Simulation summary

crystal, symmetry, system, functional, remark, substitution energy E_sub [eV]
intermetallic HfIrAl2, "Cmcm, No. 63", "ruthenium-on-iridium substitution, substituted fraction x = 1/8", DFT-HSE06, -, 1.21
intermetallic RhPd4Zn5, "P4/mmm, No. 123", "aluminum-on-zinc substitution (site 1 of 3), substituted fraction x = 1/20", DFT-PBEsol, -, -0.71
Pb3Cd5S6Te2, "Cm, No. 8", "arsenic-on-sulfur substitution (site 2 of 6), substituted fraction x = 1/12", AM05, doubtful: it includes the strain energy of another functional's geometry, 1.81
MoSi2-type Ti2Pd, -, "rhodium-on-titanium substitution, substituted fraction x = 1/18", MS-PBEl, doubtful: it includes the strain energy of another functional's geometry, 0.04
indium gallium aluminum arsenide In2Ga3AlAs6, "P-4m2, No. 115", "mercury-on-gallium substitution (site 2 of 2), substituted fraction x = 1/6", MACE-MPA-0 (machine-learned potential), -, 1.06
Cr3Si-type triniobium aluminide, -, "silver-on-aluminum substitution, substituted fraction x = 1/8", DFT-PBEsol, -, 1.25
L12 Au3Cu, -, "zinc-on-gold substitution, substituted fraction x = 1/24", r²SCAN+rVV10, -, -0.43
zinc-blende beryllium telluride, -, "silicon-on-tellurium substitution, substituted fraction x = 1/27", DFT-r2SCAN, doubtful, 3.93
lanthanum yttrium sulfide La3Y5S8, "R-3m, No. 166", "phosphorus-on-sulfur substitution (next to 2 La and 4 Y), substituted fraction x = 1/16", DFT-PBEsol, -, 0.79
ZrAgZnSn, Pmmm, "Ge substituting for Sn, 1 in 8", DFT-r2SCAN, -, -0.09
V4GaSiN2, "P-6m2, No. 187", "manganese-on-vanadium substitution (site 1 of 2), substituted fraction x = 1/16", DFT-r2SCAN, "doubtful: the cells may be in different spin or electronic states, so their differences needn't come from the stated change", 0.74
intermetallic PtAgCu2, "I4/mmm, No. 139", "gold-on-copper substitution, substituted fraction x = 1/16", DFT-PBEsol, -, 0.31
intermetallic MgY3Ag4, "P4/mmm, No. 123", "scandium-on-yttrium substitution (site 3 of 3), substituted fraction x = 1/12", SevenNet-0 (machine-learned potential), -, 0.28
intermetallic Sc4AgZnGa2, "R-3m, No. 166", "titanium-on-scandium substitution (8-fold site), substituted fraction x = 1/16", DFT-HSE06, doubtful: it includes the strain energy of another functional's geometry, 0.44
intermetallic Ta4Ir5, "I4/mmm, No. 139", "copper-on-iridium substitution (next to 6 Ir and 6 Ta), substituted fraction x = 1/15", PET-OMAD-S (machine-learned potential), -, 1.36
ordered In0.6Ga0.4As0.4Sb0.6, "R3m, No. 160", "nitrogen-on-arsenic substitution (next to 4 In), substituted fraction x = 1/8", mBEEF, doubtful: it includes the strain energy of another functional's geometry, 2.01